crystal & case & method & remark & result \\
\hline
gas-phase reaction SnCl3(StBu) → SnCl3(SH) + Me2C=CH2 & - & transition-state theory on ωB97M(2)//PBE0-D3(BJ) & not checked against measurements & log10 of the high-pressure-limit rate constant in s⁻¹ at 200 °C -6.5; log10 of the high-pressure-limit rate constant in s⁻¹ at 300 °C -2.9; log10 of the high-pressure-limit rate constant in s⁻¹ at 400 °C -0.3 \\
Cu$_2$O(100) with 5.6 bridging OH/nm² (model of native copper oxide) & HfCl4 adsorbed, 1.43 nm² cell & transition-state theory on r2SCAN+rVV10 & not checked against measurements & Arrhenius E$_a$ for molecular desorption at 250 °C 1.71 eV; lg(A/s⁻¹) for desorption of the undissociated molecule, T = 250 °C 17.1; log10 of the rate coefficient for molecular desorption in s⁻¹ at 150 °C -3.2; log10 of the rate coefficient for molecular desorption in s⁻¹ at 250 °C 0.7; log10 of the rate coefficient for molecular desorption in s⁻¹ at 350 °C 3.3; log10 of the rate coefficient for molecular desorption in s⁻¹ at 450 °C 5.2 \\